Simulation summary

[HSE06] NaBiTi₂O₆ (sodium bismuth titanium oxide) in R3, +0.8% uniaxial strain parallel to [0001]: calculated minimum direct band gap = 4.199 eV; vs expt.: unstrained Na0.5Bi0.5TiO3 (alloy, R3c): optical gap 3.03 eV (ceramic, UV-visible)
[PBEsol] beta-Mg₃As₂ in P3̄m1: unit-cell parameter a = 4.262 Å, cell parameter along the c axis = 6.679 Å, ρ_calc = 3.521 g/cc, mean nearest-neighbour distance = 2.665 Å, shortest bond length from Mg to its first coordination sphere = 2.607 Å, longest Mg bond length in the first coordination shell = 2.897 Å; vs expt.: a = 4.26, c = 6.738 Å (hexagonal high-temperature modification); Mg3As2 (phase not stated): density 3.148 g/cm³ (298 K)
[r2SCAN] TiHfS₂Se₂, two-dimensional crystal, uniaxial Δa/a0 = +1%, with a the shortest lattice vector: E_vac − E_CBM = 5.45 eV
[PBEsol] Fe-Pt-Ni compound FePtNi₂ in F4̄3m (remark: doubtful: a missing or small moment may come from starting with too little spin, or none): density of states N(E) averaged over approximately EF ± 0.2 eV = 2.496 states/eV per atom, mean Fermi velocity ⟨vF⟩ = 1.476 10⁵ m/s
[PBE] Co10NiIr in P3m1: net magnetic moment μ = 1.45 μB/atom
[PBEsol] Ta₂NbN₃ (tantalum niobium nitride) in R32, (101̄0) in-plane biaxial strain of -0.8%: strain energy per atom = 3.530 meV atom⁻¹, ⟨σ∥⟩ (tension positive) = -6.626 GPa
[PET-OMat-S (machine-learned potential)] Ba-Ag-In compound BaAg₂In in R3̄m: V/N = 29.7 Å^3/atom
[SevenNet-l3i5 (machine-learned potential)] Zn2GaAl3O8 in Cm: lowest optical phonon frequency at Γ (imaginary shown as negative) = 107.3 cm-1
[r²SCAN+D3(BJ)] W4S3Te5 in Pm, +1% uniaxial strain along [010]: calculated VBM–CBM gap = 0.00 eV
[MACE-MPA-0 (machine-learned potential)] Sr2ZrTiO6 in P4/mmm: V/N = 13.5 Å^3/atom
[PBEsol] InBN₂ in P3m1: ΔEf = 0.02 eV/atom
[PET-OMAD-S (machine-learned potential)] Mg-Lu-Sc compound Mg₆LuSc in P6̄m2: shear modulus (VRH average) = 24.14 GPa, aggregate Young's modulus Y (VRH) = 60.93 GPa, elastic stiffness constant C11 = 77.77 GPa, elastic stiffness constant C12 = 34.87 GPa, elastic stiffness constant C13 = 17.11 GPa, elastic stiffness constant C33 = 90.80 GPa